Calculated properties

HfFeRuSn (space group F-43m) was studied in r2SCAN meta-GGA, where its NN Fe–Sn separation equals 2.74 Å, its NN Hf–Fe separation equals 2.74 Å and its NN Hf–Ru separation equals 2.74 Å.
Rb2Co(SeO4)2·6H2O (space group P21/c) was studied in r2SCAN+U, where its NN H–O separation equals 0.98 Å, its NN Se–O separation equals 1.64 Å, its NN Co–O separation equals 2.05 Å and its NN Rb–O separation equals 2.88 Å.
Within r2SCAN meta-GGA, RhLaGeSi$_2$ (space group I4mm) is found to have a NN Rh–Si separation of 2.37 Å, a NN Rh–Ge separation of 2.47 Å and a NN La–Ge separation of 3.16 Å.
AuCuO$_2$ (space group I4$_1$22) was studied in r2SCAN meta-GGA, where its NN Cu–O separation equals 1.99 Å and its NN Au–O separation equals 2.10 Å.
Tl2SeBr6 (space group P21/c) was studied in r2SCAN+rVV10, where its NN Se–Br separation equals 2.58 Å and its NN Tl–Br separation equals 3.39 Å.
MgCa$_3$O$_4$ (space group P4/mmm) was studied in r2SCAN meta-GGA, where its NN Mg–O separation equals 2.17 Å and its NN Ca–O separation equals 2.23 Å.
ThCe$_3$Rb$_3$Se$_8$ (space group R$\bar{3}$m) was studied in r2SCAN+rVV10, where its NN Th–Se separation equals 2.92 Å, its NN Ce–Se separation equals 2.98 Å and its NN Rb–Se separation equals 3.46 Å.
Within r2SCAN meta-GGA, In$_3$Zr$_2$Hf$_3$ (space group Pmmm) is found to have a NN Hf–In separation of 3.10 Å, a NN Hf–Zr separation of 3.10 Å and a closest In–In contact distance of 3.10 Å.
PtNi$_4$V$_5$ (space group P4/mmm) was studied in r2SCAN meta-GGA, where its NN V–Ni separation equals 2.56 Å and its closest Pt–Pt contact distance equals 2.58 Å.
Within r2SCAN+U, Cr$_2$NiGeO$_6$ (space group R3) is found to have a NN Ge–O separation of 1.86 Å, a NN Cr–O separation of 1.96 Å and a NN Ni–O separation of 2.00 Å.
PuMgCsS$_3$ (space group Cmcm) was studied in r2SCAN+rVV10, where its NN Mg–S separation equals 2.40 Å, its NN Pu–S separation equals 2.81 Å and its NN Cs–S separation equals 3.55 Å.
(H$_3$O)$_2$GeF$_6$·2H$_2$O (space group P2$_1$/c) was studied in r2SCAN+rVV10, where its NN O–H separation equals 0.98 Å, its NN H–F separation equals 1.58 Å and its NN Ge–F separation equals 1.78 Å.